Simulation summary

compound; space group; case; theory; remark; result
Hf3C2N(001) surface; Immm, No. 71; 19.4 Å thick; DFT (PBEsol); -; γ_surf 4.27 J/m^2
Mo; Im-3m; (110) surface, 17.9 Å film; DFT (PBE); -; "average distance from each atom to its closest neighbor 2.695 Å; film thickness measured between the outermost atomic centers 15.47 Å; separation of the closest pair of atoms 2.652 Å"
CoPt; -; (001) film, about 9 Å thick ({10-10} on the underlying hexagonal axes); DFT (PBEsol); -; electron work function 5.40 eV
ordered Hf0.125Zr0.875C; C2/m, No. 12; -; PET-OMat-S (machine-learned potential); -; Debye temperature (elastic) 648.8 K
Ge2SiN4; Cc, No. 9; N(i)^0, 28-site supercell; RPBE; -; "total magnetic moment per cell 1 μB; largest on-site spin moment 0.321 μB"
AlSc2N3; Immm, No. 71; -; LAK; doubtful: it includes the strain energy of another functional's geometry; ΔEf -1.73 eV/atom
ordered W0.25Mo0.75; Cmmm, No. 65; -; SevenNet-0 (machine-learned potential); -; ΔEf -0.01 eV/atom
diamond-cubic Ge(111) surface; Fd-3m, No. 227; 6.6 Å slab, dangling bonds saturated with H; PBE+D3(BJ); -; VBM depth below vacuum 4.63 eV
Cd2MgCl6; P-31m, No. 162; nanosheet, 2L; PBE+D3(BJ); -; me* 0.43 m₀
InTl2SbS4; I-42m, No. 121; -; DFT (PBE); -; ΔEf -0.23 eV/atom
ordered ZnS0.5Se0.5; P3m1, No. 156; Li(Zn) (next to 3 S and 1 Se), with 12.5% lithium; DFT (PBE); -; "computed largest energy gap near the Fermi level 1.769 eV; computed ε(lowest unoccupied) − ε(highest occupied) 0.000 eV"
InGaAlBSb4; Cm; -; DFT (PBE); -; ΔEf 0.14 eV/atom
KTlI2; P4/mmm; (110) surface, 15.3 Å film; DFT (PBE); -; "average distance from each atom to its closest neighbor 3.622 Å; film thickness measured between the outermost atomic centers 12.20 Å; separation of the closest pair of atoms 3.494 Å"
SnPb4Se5(11-20) surface; R-3m, No. 166; 8.7 Å thick; PET-MAD-S 1.6 (machine-learned potential); -; γ_surf 0.26 J/m^2
ZrSiC2(11-20) surface; R3m, No. 160; 9.9 Å thick; DFT (PBE); -; electron affinity χ 2.86 eV
Mn3Al; Fm-3m; (110) surface, 4.0 Å film; DFT (PBE); "not the ground state; doubtful: the cells may be in different spin or electronic states, so their differences needn't come from the stated change"; "average DOS within approximately ±0.2 eV of the Fermi level 1.069 states/eV per atom; spin polarization near EF -5.00 %; largest on-site spin moment 2.566 μB"